Computed values

crystal; symmetry; method; formation energy [eV/atom]
ordered Ti0.6Zr0.4N; C2/m, No. 12; DFT-PBEsol; -1.9